DFT-r2SCAN predicts that a Se dopant on an As site in chalcopyrite ZnSnAs2 (1 in every 16 substituted) has a substitution energy of 0.2 eV. vdW-DF-cx predicts that Ag5SF4 (110) in I4/m, No. 87 (11.0-Å-thick slab) has a vacuum work function of 6.9 eV. rev-vdW-DF2 predicts that neutral Sc on the Hf site (site 1 of 2) in ScHf3Te8 in C2/m, No. 12 (24-atom supercell, elemental reference states) (remark: doubtful: a label or description may not fit the structure that was computed) has a defect formation enthalpy ΔHf of -0.4 eV. DFT-r2SCAN predicts that SbAsSe4 in Cm, No. 8 (remark: doubtful: it includes the strain energy of another functional's geometry) has an enthalpy of mixing ΔH_mix from the C2/m end members AsSe2 and SbSe2 of 7.196 meV atom⁻¹. DFT (LDA) gives the (100) surface of SrAg4 in I4/mmm (4.3 Å film) (remark: doubtful) a DOS near EF (about ±0.2 eV) of 0.204 states/eV per atom. optB88-vdW predicts that an Ir dopant on a Co site in Co2ZrSi2 in I4/mmm, No. 139 (25% Ir substitution) has a DOS near EF (about ±0.4 eV) of 0.535 states/eV per atom. HISS+SOC gives Ba2Se3 (110) in I41md, No. 109 (6.4-Å-thick slab) an IP of 4.8 eV. PET-OMat-S (machine-learned potential) gives Pt4NiGa in Cmmm, No. 65 a min. optical phonon freq. at Γ (imag. as negative) of 84.09 cm⁻¹. DFT-HSE06 predicts that a neutral Si interstitial in ZrNbSi2As2 in P4mm (24-atom cell, from the pure elements) (remark: doubtful: it includes the strain energy of another functional's geometry) has a defect formation enthalpy ΔHf of 2.9 eV. rVV10 gives a sheet of HgTeCl in P-1 (1 layer) a directional harmonic mean hole mass ⟨1/mh*⟩⁻¹ of 0.199 m0. r2SCAN+D3(BJ) predicts that Zr4Pt8S12AsSe11 in P3m1, No. 156 has a DOS near EF (about ±0.4 eV) of 0.124 states/eV per atom. DFT-r2SCAN predicts that CuGeO3 in C2/m, No. 12 (remark: not the ground state) has a total magnetic moment per atom of 0.2 μ_B/atom. AM05 predicts that PtSeTe (010) in P21/m, No. 11 (5.9-Å-thick slab) has a vacuum work function of 5.1 eV. PBEsol+D3(BJ) gives a neutral vacant K site in K2TeBr4I2 in C2/m, No. 12 (36-atom supercell, elemental reference states) (remark: doubtful: it includes the strain energy of another functional's geometry) a defect formation enthalpy ΔHf of 4.9 eV. DFT-PBEsol predicts that Ir2NiRu5Cu4 in Cm, No. 8 has a DOS near EF (about ±0.4 eV) of 0.983 states/eV per atom and an enthalpy of mixing ΔH_mix from the P-3m1 end members IrNi3Cu2 and IrRu3Cu2 of 22.50 meV atom⁻¹. DFT-r2SCAN predicts that YHfB4 in P-3m1, No. 164 has a lattice parameter a of 3.200 Å and a lattice constant c of 7.388 Å.